Simulation summary

With r2SCAN+rVV10, we obtain for a Si atom (bonded to N and 3 C) of intact adsorbed SiMe3(NMe2) on Ir(111)-(2×2)-O (θ = 1/4, fcc sites) (coverage 0.98 × 10¹⁴ cm⁻²) (remark: at best metastable, as a reacted form is lower) a Si–N bond length of 1.78 Å, a distance from Si to its nearest bonded C neighbour of 1.86 Å, a longest Si–C bond length of 1.87 Å and a height relative to the topmost heavy atom of the surface before adsorption of 3.1 Å. Calculations on EtCOOH adsorbed on bare Ge(100), with buckled dimers (p(2×2)) (coverage 0.78 per nm², intact) with rev-vdW-DF2//r2SCAN+rVV10 (remark: the same calculation in r2SCAN+rVV10 missed its lab check) yield an adsorption energy (negative if bound) of -0.81 eV. With r2SCAN ΔSCF on r2SCAN+rVV10 geometries, we obtain for a Ti atom (in C6H18N3Ti; bonded to 3 N, and to 3 Ru of the surface) of the adsorbed product of the step Ti(NMe2)4 → Ti(NMe2)3* + NMe2* on bare Ru(0001) (coverage 0.99 per nm²) (remark: its lab check passed, but had no case like this; its calibration, in a metal, may not carry over; the product may have lower forms; less sure for a transition metal in a compound) a Ti 2p3/2 binding energy (referenced to the Fermi level, calibrated to one measured line) of 454.59 eV. With CCSD(T)//PBE0-D3(BJ), we obtain for the gas-phase reaction AlMe2(CF3) → AlMe2 + CF3 (remark: not checked against measurements) a bond dissociation enthalpy at 298 K of 345.8 kJ mol⁻¹. Calculations on Hf(NH2)3-NHHf(NH2)3 in water (starting species, no attack yet on the dash-marked bond) with ωB97M-V/SMD//B3LYP-D4 yield a Wiberg bond index of the Hf–N bond to the leaving group of 0.91, an IAO atomic charge at the Hf centre of 1.60 e, an intrinsic atomic orbital (IAO) charge of the departing nitrogen of -1.07 e, a highest occupied MO energy of -8.891 eV and a LUMO eigenvalue (state may have diffuse character) of 0.683 eV. With r2SCAN-D4//ωB97X-D3(BJ), we obtain for the gas-phase ion-pair formation e⁻ + GaCl2Br → GaCl2⁺ + Br⁻ + e⁻ (remark: not checked against measurements) a thermochemical threshold at 0 K of 8.48 eV. Calculations on the Si_Ga-Zn_Ga associate in monoclinic InGaZnO4 in P2/m, monoclinic (Ga and Zn ordered in rows, charge +1, spin 1/2, about C1 symmetry, nucleus: O with 1 Zn at 1.97 Å and 3 In at 2.16 to 2.18 Å, 2.88 Å from the atom with the most spin) with HSE06 hybrid DFT yield a spin-up minus spin-down p occupation in the atom's PAW sphere of 0.035 electrons. Calculations on heavily molybdenum-doped ZnO (P63mc, 2.78% of the zinc replaced, 1.2×10²¹ dopant atoms/cm³) (neutral dopant in a 3m configuration, repeated periodically, cell clamped at the dopant-free r2SCAN lattice, SO coupling ignored) with TASK on r2SCAN geometries (remark: not checked against measurements; dopant states pin the Fermi level, so the carrier count is an estimate) yield a mean energy of the lowest minority-spin Mo d level in the conduction band (above the valence band edge) of 4.20 eV, a bottom of the lowest minority-spin Mo d level in the conduction band (above the valence band edge) of 4.13 eV, a top of the lowest minority-spin Mo d level in the conduction band (above the valence band edge) of 4.44 eV, a filling of the lowest minority-spin Mo d level in the conduction band of 0.0 % and a share on Mo of the lowest minority-spin Mo d level in the conduction band of 75 %. Calculations on near-interfacial V_O defect with one H atom added, a-SiO2 on a-InGaZnO4, model #2 (1.2 Å deep in a-InGaZnO4, measured from interface 1) with r2SCAN meta-GGA (remark: one site in one model; the defect moves or rebonds away from this site; a nearby site is lower; a lower structure may be missing; the passivant doesn't stay bonded at the defect; an unsure charge correction; its depth differs with its charge; not checked against measurements) yield a reaction energy of passivation with H2 as the atomic reservoir, EF at midgap of amorphous InGaZnO4 (negative if exothermic) of -2.86 eV. With DFT (PBEsol), we obtain for antipolar orthorhombic (Pbca) ZrO2 with Sc on 12.5% of the cation sites and Ta on 12.5% of the cation sites (stress-free, one quasi-random Zr24Sc4Ta4O64 cell) (remark: not checked against measurements) a ΔE vs. Pca2_1 of -12.0 meV per formula unit. With HSE06 hybrid DFT, we obtain for Au on Si's site next to interstitial H in diamond cubic Si in Fd-3m (charge +1, spin 1/2, about C1 symmetry, nucleus: Si with 4 Si at 2.36 to 2.37 Å, 3.8 Å from the atom with the most spin) a net unpaired spin inside the atomic Voronoi polyhedron of 0.028 electrons, a PAW-sphere s spin population of the atom of 0.002 electrons, a spin-up minus spin-down p occupation in the atom's PAW sphere of 0.012 electrons and an integrated d spin density inside the atomic PAW sphere of 0.001 electrons. With DFT (PBEsol), we obtain for the Σ13 (510)[001] symmetric tilt grain boundary in θ-CuAl2 (remark: not checked against measurements; a lower structure may exist) a work of separation of the interface of 2.43 J m-2. Calculations on pyridine adsorbed on α-cristobalite SiO2(101) with 4.9 F per nm² (molecular adsorption, coverage 0.61 nm⁻²) with RPA@PBEsol//r2SCAN+rVV10 (remark: not checked against measurements) yield an adsorption energy (negative if bound) of -0.43 eV. Calculations on the removal of one surface atom as AlF3(g) on initially bare amorphous Al2O3, after adsorbing 14.4 HF per nm² (1.11 nm² cell) with RPBE//r2SCAN+rVV10 (remark: not checked against measurements; a rebuilt layer, which a real surface needn't reach; an upper bound; one patch of a glass that a learned potential made; the slab may be too thin) yield an energy required for removal at the least strongly held site found, any ligands being taken from the surface of 1.92 eV. Calculations on the surface reaction AlHF2_ads → AlF2_ads + H_ads on IrAl(110), Al/Ir termination with harmonic transition-state theory on optB88-vdW//rev-vdW-DF2 (remark: the same calculation in rev-vdW-DF2 missed its lab check on barriers; a bond is so stretched that an adsorbate may be little more than its pieces) yield a log10 k_fwd (s⁻¹) at 200 °C of 11.4, a log10 k_fwd (s⁻¹) at 300 °C of 11.7 and a log10 k_fwd (s⁻¹) at 400 °C of 12.0. Calculations on interstitial Na in ferroelectric LiTaO3 in R3c with DD-RSH-CAM (remark: this charge state isn't settled) yield a shortest Na–O separation, defect charge +1 of 2.16 Å and a shortest Na–O separation, defect charge 0 of 2.15 Å. With r2SCAN+rVV10, we obtain for the band of the torsion of NH3 bonded to Al (mixed with the motion of the slab's own bonds; one mode per cell) on AlN(0001), with NH2 on three in four of the top Al atoms and NH3 on the rest (1.0 nm² cell) (remark: the slab has an unscreened polarization field) a harmonic wavenumber of 545 cm⁻¹. With r2SCAN+rVV10, we obtain for the reaction O-H* + Hf(NMe2)4 → O-Hf(NMe2)3* + HNMe2 (Hf(NMe2)4 = tetrakis(dimethylamido)hafnium) at a full inhibitor layer of methanesulfonic acid (bound by MeSO3H + OH* → CH3SO3* + H2O; 4.2 per nm²), less one molecule per cell, on amorphous HfO2 surface bearing 6.7 OH groups per nm² (lateral cell area: 1.19 nm²) (remark: not checked against measurements; one patch of a glass that a learned potential made; the reference layer relaxed to a lower form) a ΔE_rxn (separated reactants → adsorbed products) of -0.69 eV. Calculations on Sb_C in cubic diamond (C) (charge state +1, free-carrier scattering neglected, defect concentration 1 × 10²⁰ cm⁻³) with r2SCAN + T-matrix and Boltzmann transport (remark: this method missed its lab check on dopants that give free carriers) yield a relative decrease in lattice thermal conductivity κL at room temperature of 80 % and an extra thermal resistivity at room temperature of 1.8 m K/kW. With LAK, we obtain for orthorhombic Na2Tl in C222_1, orthorhombic (after r2SCAN structural relaxation, unit cell with a < c < b) a ρ₀λ product along a (constant mean free path approximation) of 122 ×10⁻¹⁶ Ω m², a resistivity–mean free path product for transport along b, constant-λ approximation of 133 ×10⁻¹⁶ Ω m², a (ρ₀λ)_c, constant mean free path of 116 ×10⁻¹⁶ Ω m² and a product of bulk resistivity and electron mean free path ρ0λ (constant λ, conductivity averaged over directions) of 123 ×10⁻¹⁶ Ω m². With HSE06 hybrid DFT, we obtain for In_i in InP (charge +2, spin 1/2, about Td symmetry, nucleus: P with 5 In at 2.62 to 2.69 Å, 2.62 Å from the atom with the most spin, mean of 4 alike) (remark: the isotropic part lacks core polarization) an eigenvalue of A(³¹P) closest to zero of 159 MHz, a ³¹P A-tensor principal component of second-largest magnitude of 159 MHz and a ³¹P A-tensor principal component of greatest magnitude of 188 MHz. Calculations on a defect pair of substitutional vanadium on the Si site and a H interstitial defect in 4H-SiC (4H host, defect with charge +2 and trigonal C3v symmetry) with HSE06 at r2SCAN's lattice (remark: further local modes may be missing) yield a H–C bond length at the defect of 1.089 Å. Calculations on an extra Al atom in amorphous TiB2 (relaxed from the largest voids, mean over sites) with PBEsol on r2SCAN geometries (remark: the same calculation in r2SCAN missed its lab check; a learned potential made the glass; the glass settled further at some sites; other atoms move most in some hops; single hops understate the barrier to diffusion) yield a smallest single-jump activation barrier of 2.29 eV and an E_sol(TS) of the lowest-barrier hop, ref. bulk Al of 1.98 eV. Calculations on a regular Si-Si bond with added O near the interface of Si4O5N2 on Si(001) (d_int = 1.0 Å (in Si, from interface #1)) with HISS (remark: one site in one model; not checked against measurements) yield an O binding energy at fixed charge state q = 0 (free-atom reference, positive = bound) of 7.46 eV, an O binding energy with respect to the isolated atom, Fermi energy at the valence-band edge of Si (positive if binding is favourable) of 7.46 eV, an O detachment energy to a free atom (electron chemical potential at Si midgap, positive if bound) of 7.46 eV and an O detachment energy to a free atom (electron chemical potential at the Si conduction band bottom, positive if bound) of 7.46 eV.